Calculated properties

compound, symmetry, system, method, remark, result
hexagonal La2O3, -, "substitutional C on the O site (C_O), total spin moment of 0 μB in the +6 charge state and 1 μB in the +5 charge state, with a metastable structure in the +5 charge state", hybrid DFT (HSE06), "it has rearranged away from the named sites; one charge is never the lowest (negative U); an unsure charge correction; one vibration describes it poorly; such barriers missed their lab check, and real ones can be far lower", Marcus barrier for conduction-band electron capture by the +6 charge state 0.09 eV
"Si(100)-(2×1), with one H on each dimer atom", -, "one impact of a neutral 50 eV Ar atom, incident along the normal, on a line that passes 0.35 Å from H 1.4 Å above the top and 0.28 Å from Si at the top, slab at 0 K, depths below the host's highest atom, negative above it", r2SCAN molecular dynamics, "one trajectory, not a mean", slab kinetic energy at 352.8 fs 10.65 eV; slab kinetic energy at 436.4 fs 6.29 eV
bare GaN(10-10), -, "C atom (bonded to 2 H and C, and to Ga of the surface) of intact adsorbed C2H4, coverage 1.01 per nm²", HSE06 ΔSCF on r2SCAN+rVV10 geometries, not checked against measurements, ΔEB(C 1s) relative to C coordinated by 2 H and one C in C2H4 gas -2.40 eV
"O_i near the SiO2/4H-SiC interface, polar (0001) and (000-1) faces", -, "2.0 Å into the amorphous SiO2 from interface 2, the C face, (000-1), of 4H-SiC against SiO2, bonded to 1 O + 1 Si at charge 0, bonded to 2 Si at charge -2", TASK, one site in one model; shallow levels aren't counted; its rebonding leaves an atom further out short of a bond; its depth differs with its charge, stable charge state in the p-type limit (EF at the top of the 4H-SiC valence band) 0.00 e; q at EF = E_CBM (4H-SiC) -2 e
c(4×4)β reconstruction of clean AlAs(001), -, "reaction Ga(CH3)3(g) → Ga(CH3)2* + CH3* (dissociative adsorption) at the two atoms of one dimer (bare As and bare As), central dimer of the block, 1.28 nm² surface cell", r2SCAN+rVV10, not checked against measurements, "ΔE_ads before reaction (negative if bound) -0.62 eV; overall reaction energy, from the separated reactants to the product -1.18 eV"
reaction Ru(cymene)(chd)* → Ru(cyclo[C(C(CH3)2)CHCHC(CH3)CHCH])(chd)* + H* on Ru(0001) precovered with 7.5 O per nm², -, "1.59 nm² cell, chd: 1,3-cyclohexadiene, cymene: p-cymene", optB88-vdW//rev-vdW-DF2, "the same calculation in rev-vdW-DF2 missed its lab check on clean surfaces' barriers; includes a transfer of charge that depends on the cell, and is probably overstated", activation energy (Ea) relative to the adsorbed reactant state 0.75 eV
amorphous InGaZnO_x (In/Ga/Zn molar ratio 1/3/6), -, "O atom (bonded to 2 Ga and 1 Zn; 2.96 Å from the defect) at interstitial H (charge -1; as H on metal; nearest metals Zn at 1.6 Å, Zn at 1.8 Å, Zn at 2.6 Å, Ga at 2.9 Å and Ga at 3.4 Å)", DFT (r2SCAN), "not checked against measurements; a learned potential made the glass; usually not the lowest form at this charge; includes a lasting rearrangement of the glass; without the cell's charged background, about 0.2 eV higher per unit of positive charge; with the core hole its sign may differ", "O 1s binding energy shift without final-state effects, relative to the O average in the defect-free film 0.45 eV; O 1s binding energy shift in the initial-state approximation, relative to the same atom without the defect -0.10 eV"
hafnium silicate model compound Si(OH)3-OHf(OH)3 undergoing H3PO4-facilitated Si–O hydrolysis in water, -, "plus 3 explicit H2O, etchant conc. 1 M, proceeding associatively", ωB97M-V/C-PCM//B3LYP-D4, "this method missed its lab check; in ωB97M-V/SMD it lies below a neighboring minimum, so is no barrier from that side; includes the metal's uptake of water; the metal may hold too few waters; forms with a further bridge, which can be much lower, were left out", "relative Gibbs free energy of TS1 (Si-O bond forming and 2 H transfers, 25 °C, separated reactants set to zero) -17.3 kJ mol⁻¹; Gibbs energy at 25 °C of the second transition state, where the silicon–oxygen bond breaks, referenced to infinitely separated reactants -11.9 kJ mol⁻¹"
"In-N bond breaking by acid hydrolysis (H3O⁺, aqueous) in the In(OH)2(H2O)-NH2 cluster model of InN", -, "explicit solvation by 3 extra waters, 1 molar etchant, hydrolytic mechanism", LC-ωPBE-D3(BJ)/SMD//B3LYP-D4, "this method missed its lab check; the metal has fewer neighbors than in many solids, so may react far more easily than its film; the metal may hold too few waters; ωB97M-V's barriers on metals are below measured ones", "effective activation Gibbs energy at 25 °C (maximum rise above the lowest preceding minimum, reactants included) 58.3 kJ mol⁻¹; log10 of the pseudo-first-order Eyring rate constant per bond in s⁻¹ at 25 °C and 1 mol/L etchant 2.6"
gaseous SbMe3, -, name: trimethylantimony, G0W0@ωB97X-D3(BJ)//ωB97X-D3(BJ), not checked against measurements, "EB of occupied level 8 (numbered from the HOMO, degenerate levels grouped) 22.9 eV"
β-Ga2O3, C2/m, "substitutional Sb on the Ga site (Sb_Ga), charge +1, spin 1/2, on the Ga site with 6 O at a mean 2.00 Å, about Cs symmetry, nucleus: Ga with 4 O at 1.82 to 1.85 Å, 3.42 Å from the atom with the most spin, mean of 2 alike", hybrid DFT (HSE06), this charge is never the stable one, ⁶⁹Ga quadrupole coupling constant -23.9 MHz; asymmetry parameter η 0.73; site spin magnetisation (Voronoi-cell integration) 0.008 electrons; s-projected spin magnetization within the atom's PAW sphere 0.003 electrons; l = 1 component of the spin population in the atom's PAW sphere 0.002 electrons; integrated d spin density inside the atomic PAW sphere 0.002 electrons
Ru at the coherent interface of Rh(111) with Ru(0001), -, "solute coverage 1 atom per 0.75 nm², 1:1 coincidence cell, 0° rotation, Ru strained -0.6% and -0.6%", RPBE, "the same calculation in r2SCAN missed its lab check; an idealized interface, with no sites tried inside the Ru; the conductor would break within itself first", "change in ideal work of separation per segregant atom, Rice-Wang thermodynamic model, segregant on the Rh fracture surface (negative if embrittling) -0.10 eV"
amorphous InGaZnO_x (In/Ga/Zn molar ratio 1/2/1), -, "Ga atom (with a share of the trapped electrons; neighbours O at 1.85, 1.95 and 1.95 Å; nearest metal Ga at 2.46 Å; 6.24 Å from the defect) at interstitial H (charge -1; as a hydroxyl; nearest metals In at 2.7 Å, In at 2.9 Å, Ga at 3.1 Å, Ga at 3.2 Å and In at 3.2 Å)", LAK ΔSCF on r2SCAN geometries, "not checked against measurements; a learned potential made the glass; metals trap two of the electrons, and in HSE06 such forms are almost never as stable as charge +1; includes a lasting rearrangement of the glass; without the cell's charged background, about 0.2 eV higher per unit of positive charge", gallium 2p core-level binding energy minus its mean value in the film without defects -0.53 eV
amorphous In-Ga-Zn oxide (In:Ga:Zn = 1:4:1), -, "Zn atom (bonded to 5 O; to 4 O without the defect; 3.37 Å from the defect) at an O vacancy (charge +2; the missing O was bonded to 1 In, 1 Ga and 1 Zn; nearest metals Ga at 2.0 Å, Zn at 2.3 Å, In at 2.8 Å, Ga at 3.1 Å and Zn at 3.1 Å)", DFT (r2SCAN), "not checked against measurements; a learned potential made the glass; includes a lasting rearrangement of the glass; without the cell's charged background, about 0.2 eV higher per unit of positive charge; with the core hole its sign may differ", "Zn 1s binding energy shift without final-state effects, relative to the Zn average in the defect-free film 0.05 eV; Zn 1s binding energy shift in the initial-state approximation, relative to the same atom without the defect 0.02 eV"
(0001) surface of β-Si3N4 covered with NH2 (6.0 nm⁻²) and NH (6.0 nm⁻²), -, "reaction N-H* + Ta(OEt)5 → N-Ta(OEt)4* + EtOH (first ligand exchange), calculated in a cell of 1.50 square nanometers", HSE06-D3(BJ)//r2SCAN+rVV10 with a ωB97M-V cluster correction, not checked against measurements, pre-reaction adsorption energy (negative = energetically favorable) -1.54 eV; net energy change from isolated reactants to isolated products -0.36 eV; relative energy of the adsorbed product state before desorption (separated reactants = 0) -0.92 eV; ΔE for desorption of the volatile product 0.56 eV
gas-phase proton-transfer reaction SiHCl2NH2 + NH3 → SiCl2(NH2)2 + H2, -, -, CCSD(T)//ωB97X-D3(BJ), the same calculation in ωB97M-V missed its lab check on activation energies, enthalpy of the singlet transition state relative to the separated reactants at 298 K 135.5 kJ mol⁻¹
α-cristobalite SiO2(101) with 4.9 single silanols per nm², -, "band of the Si-O stretch of OH bonded to Si (mixed with the bend of OH bonded to Si; motion of the slab's own bonds; 6 modes per cell) at the reacting site before the step O-SiMe3* + Si2Cl6 → O-Si(SiCl3)Cl2* + SiMe3Cl (earlier: SiMe3(NMe2) binds at O-H and loses NMe2 as HNMe2; SiCl3 = trichlorosilyl), 1.6 nm² cell", r2SCAN+rVV10, not checked against measurements, infrared band strength per cell for out-of-plane polarisation 500 km/mol
a single W adatom on bare TiC(100), -, -, r2SCAN+rVV10, -, "nearest-neighbour distance to C at the preferred adsorption site 1.93 angstrom; adatom z coordinate at its ground-state site, with the clean surface's topmost atom at z = 0 1.61 angstrom; Bader charge at the most stable site 0.62 e; abs(μ_spin) on the adatom (Hirshfeld, lowest site) 0.00 Bohr magnetons"
"substrate-free ZrO2 film with a thickness of 5 cation layers, cut parallel to the (111) plane of the polar Pca21 crystal", -, "bulk P along [001], NH-substituted surfaces (2 O replaced per 46 Å² on each)", PBEsol on r2SCAN+rVV10 geometries, not checked against measurements; sensitive to the arrangement of H, vacuum-level shift on going from the negatively to the positively polarised face -1.16 eV
Ta4N5, I4/m, "F migration by the interstitial mechanism, on the way F takes a site of N and pushes that atom out, in the fastest direction, along [001]", r2SCAN + harmonic transition-state theory, "not checked against measurements; the barrier for three-dimensional diffusion is at rougher settings; one hop wasn't confirmed by a DFT saddle, so a barrier may be higher; most of the impurity would be trapped at vacancies, so a measured diffusivity would be lower", log₁₀ D (D in m²/s) at 100 °C -45.4; log₁₀ D (D in m²/s) at 400 °C -27.9; log₁₀ D (D in m²/s) at 800 °C -19.8; Arrhenius activation energy Ea of diffusion at 400 °C 2.91 eV; log₁₀[D₀/(m² s⁻¹)] at 400 °C -6.1
Zn4SeS3, P-43m, "O interstitial (O_i), ordered phase of the alloy", G0W0 from r2SCAN + r2SCAN relaxation energies, a lower state may be missing; the host's gap may be too narrow; not converged with the cell's size; not checked against measurements, charge-state transition level (1+/0) referenced to the VBM 0.41 eV; charge-state transition level (0/2-) referenced to the VBM 2.03 eV
a free-standing (010) film of 6 cation layers cut from polar orthorhombic (Pmn21) HfO2, -, "indexed on a 3.4 × 5.1 × 3.8 Å cell, with 1 H2O taken up on each face per 26 Å² cell", HSE06 on r2SCAN+rVV10 geometries, this method missed its lab check; sensitive to the arrangement of H; the k-mesh can miss a band edge, IE from the bulk valence band edge (two-face mean) 7.54 eV
amorphous InGaZnO_x (In/Ga/Zn molar ratio 10/1/1), -, "O atom (bonded to 2 In, 1 Ga and 1 Zn; 3.55 Å from the defect) at interstitial H (charge -1; as a hydroxyl; nearest metals In at 2.5 Å, In at 2.6 Å, In at 2.7 Å, In at 2.7 Å and In at 3.0 Å)", DFT (r2SCAN), "not checked against measurements; a learned potential made the glass; it may ionize in a larger cell; metals trap two of the electrons, and in HSE06 such forms are almost never as stable as charge +1; includes a lasting rearrangement of the glass; without the cell's charged background, about 0.2 eV higher per unit of positive charge; with the core hole its sign may differ", "O 1s binding energy shift without final-state effects, relative to the O average in the defect-free film 0.71 eV; O 1s binding energy shift in the initial-state approximation, relative to the same atom without the defect -0.27 eV"
H-Ge(111) surface with each top Ge atom singly terminated, -, "etch step (*Ge)GeF3 + HF(g) + HF(g) → *GeH + GeF4(g) + HF(g) (HF breaking the last Ge-Ge back bond, with a second HF as the proton's relay; once the site has reacted with 2 HF), computational cell spanning 1.25 nm² in the surface plane", r2SCAN+rVV10, "its k-points omit Γ, so the gap may be too wide; may include the relief of strain in an etched pit; other bonds change too; the product probably lies well above its usual form", "slab HOMO energy vs. vacuum after reaction, with any gas-phase product removed -4.65 eV; vacuum-aligned lowest unoccupied level of the product slab, free of gaseous products -3.21 eV"